Calculated properties

Task: estimate the r²SCAN on r²SCAN+rVV10 geometries result for an O atom (in C3H2CoNO4; bonded to C; one of 3 alike) of reacted Co(CO)3(NO) (turned into C3HCoNO4 (with H from the slab, on H and Ru)) on Ru(0001) with one fcc-bound H atom per top-layer Ru atom (areal coverage of 0.99 per square nanometer) (remark: other products may be lower).
Answer: ground-state QTAIM charge of O -1.14 e and initial-state ΔBE(O 1s) range across like atoms (max − min) 0.23 eV

Q: What does LAK on r²SCAN geometries give for a Ga atom (bonded to 5 O; 2.76 Å from the defect) at interstitial H (charge +1; as a hydroxyl; nearest metals Zn at 2.4 Å, Zn at 2.5 Å, Ga at 2.6 Å, Zn at 2.7 Å and In at 2.7 Å) in amorphous In-Ga-Zn oxide (In:Ga:Zn = 1:3:2) (remark: such values missed their lab check; a learned potential made the glass)?
A: The C_Q (e²qQ/h) of ⁷¹Ga is 16.6 MHz.

Q: What does transition-state theory on r²SCAN+rVV10 give for (benzene)(1,3-cyclohexadiene)ruthenium adsorbed on amorphous SiO2 with 4.1 OH per nm² (1.45 nm² cell, gas at 10 Pa) (remark: not checked against measurements; one patch of a glass that a learned potential made; the slab has a lower form)?
A: The log10 of the fractional coverage of physisorbed or chemisorbed intact molecules in equilibrium with the gas at 250 °C, not counting reactions is -4.6.

Task: estimate the r²SCAN+rVV10//rev-vdW-DF2 result for C6* (chain) → 2 CCC* on Si-terminated TaSi2(10-12) (chain-C6: a chain of bare carbon atoms) (remark: not checked against measurements; the surface itself rearranges).
Answer: ΔE of reaction with adsorbates at infinite separation -0.43 eV